{"formula": "Cs2Co2O5", "sg": "Cccm, orthorhombic", "xc": "r2SCAN+U", "average volume per atom [A^3/atom]": 20.5}
{"formula": "Y2BrCl2", "sg": "C2/m", "xc": "HSE06", "theoretical Eg (direct) [eV]": 1.27}
{"formula": "AgSbP2Se6", "sg": "P-31c", "xc": "HSE06", "theoretical bandgap energy [eV]": 1.62}
{"formula": "Tl4CuInTe4", "sg": "I222, orthorhombic", "xc": "r2SCAN+rVV10", "theoretical bandgap energy [eV]": 0.20}
{"formula": "FePdPt2O6", "sg": "Cmmm, orthorhombic", "xc": "r2SCAN+U", "average volume per atom [A^3/atom]": 11.2}
{"formula": "Rb2AuAs", "sg": "Cmcm, orthorhombic", "xc": "r2SCAN with spin-orbit coupling", "bandgap computed using r2SCAN with SOC [eV]": 1.18}
{"formula": "Cs3AuPb5", "sg": "P63/mmc", "xc": "r2SCAN", "average volume per atom [A^3/atom]": 52.0}
{"formula": "RhAu2Zn2", "sg": "I4/mmm", "xc": "r2SCAN", "compression modulus [GPa]": 158}